Computed values

(111) face of silicon with one hydrogen atom chemisorbed on every outermost atom, reaction Si-H* + Si2Cl6 → Si-Si(SiCl3)Cl2* + HCl (ligand exchange on a hydrogen-ended surface; SiCl3 = trichlorosilyl), 1.15 nm² cell by HSE06-D3(BJ)//r2SCAN+rVV10 (remark: not checked against measurements) => ΔE_ads of the pre-reaction complex (negative when bound) -0.50 eV, energy of the separated products relative to the separated reactants 0.18 eV, ΔE (separated reactants → adsorbed products, before desorption) -0.06 eV, desorption energy E_des of the gaseous product 0.24 eV
α-quartz SiO2(0001) with a surface F density of 9.7 nm⁻², etch step (*O)SiF3 + FNO(g) → *ONO + SiF4(g) (FNO breaking the last Si-O back bond; once the site has reacted with 1 HF), 1.44 nm² cell by HSE06-D3(BJ)//r2SCAN+rVV10 with a CCSD(T) cluster correction (remark: not checked against measurements) => ΔE_ads prior to reaction (< 0 when bound) -0.15 eV, energy of the separated products relative to the separated reactants -0.13 eV, energy of the adsorbed products relative to the separated reactants -0.31 eV, desorption energy of the gas-phase product 0.18 eV